Computed values

[r2SCAN+rVV10] Zr-site S in free-standing 1T-ZrS2 single layer: most stable charge with Fermi level in mid gap = 0.00 e
[PBEsol (partly with r2SCAN force constants) + T-matrix and Boltzmann transport] 3C-SiC, Sb incorporated on the Si sublattice (Sb_Si), charge state +1, free-carrier scattering neglected, defect concentration 1 × 10²⁰ cm⁻³, T = 300 K, RTA (remark: the same calculation in r2SCAN missed its lab check on dopants that give free carriers; the defect's scattering is probably a little low; may not be converged in the phonon mesh; from a small supercell, whose images affect the defect strongly): phonon frequency (below which 50% of the heat is carried) = 2.9 THz, phonon mean free path (below which 50% of the heat is carried) = 400 nm